Calculated properties

1. Y4Ti4Ga3Ge (I4mm): r²SCAN computed band gap 0.0 eV